crystal & space group & functional & G_VRH [GPa] & Young's modulus E in the Hill approximation [GPa] & Voigt-Reuss-Hill Poisson ratio ν_VRH & longitudinal wave velocity of the polycrystalline aggregate [km/s] & isotropic aggregate V_S [km/s] & Debye temperature (elastic) [K] \\
\hline
Fr3CuAg2Sb2 & C2/m & DFT-HSE06 & 5.22 & 14.06 & 0.348 & 1.887 & 0.911 & 89.62 \\